Computed values

- Fm-3m silver(100) grown on I4mm PZT 50/50 (110) [perovskite (100)]: r2SCAN+rVV10 shortest interatomic distance across the interface 2.42 Å, interfacial dipole shift 1.19 eV
- InAsP (43.75% P)/InAlP (68.75% In) on InP(001): HSE06+SOC CBO (In0.6875Al0.3125P − InAs0.5625P0.4375) 0.679 eV, VBO (InAs0.5625P0.4375 − In0.6875Al0.3125P) 0.389 eV, calculated band gap E_g of InAs0.5625P0.4375 0.767 eV, calculated band gap E_g of In0.6875Al0.3125P 1.835 eV
- β-Al1.5In0.5O3/β-AlGaO3 on β-Ga2O3(−201): a dielectric-dependent hybrid+SOC (remark: this method failed a lab check: barrier for holes) VBO (β-Al1.5In0.5O3 − β-AlGaO3) 0.129 eV
- C2/c magnesium metagermanate (110)/P21/c PrCuS2(011) heterojunction: r2SCAN+rVV10 with HSE06 band edges (remark: 4f levels left out) VBO (MgGeO3 − PrCuS2) -3.19 eV, CBO (MgGeO3 − PrCuS2) -0.66 eV
- In0.5Al0.5As0.75Sb0.25/In0.875Al0.125As on GaSb(001): HSE06+SOC CBO (In0.875Al0.125As − In0.5Al0.5As0.75Sb0.25) -0.518 eV, VBO (In0.5Al0.5As0.75Sb0.25 − In0.875Al0.125As) 0.072 eV, calculated band gap E_g of In0.5Al0.5As0.75Sb0.25 0.894 eV, calculated band gap E_g of In0.875Al0.125As 0.448 eV
- P31c silicon nitride (10-10) grown on Fddd RuGa2(111): r2SCAN+rVV10 work of separation (WoS) 2.21 J/m^2, shortest interatomic distance across the interface 1.89 Å, interfacial dipole shift -0.06 eV
- Pnma SnS(100) on P42/mnm SnO2(110): r2SCAN+rVV10 with dielectric-dependent hybrid r2SCAN band edges (remark: this method missed its lab check) VBO (SnS − SnO2) 3.30 eV, CBO (SnS − SnO2) 0.61 eV
- C2/c Ba2ZnO3(001) on F-43m VFeSb(100): r2SCAN+rVV10 with HSE06 band edges VBO (Ba2ZnO3 − VFeSb) -2.46 eV, CBO (Ba2ZnO3 − VFeSb) 0.56 eV